First-principles data

Crystal, Symmetry, Theory, Average nearest-neighbor distance at the 14-coordinate Pd site [Å]
Ta5Pd, C2/m, DFT (r2SCAN), 3.024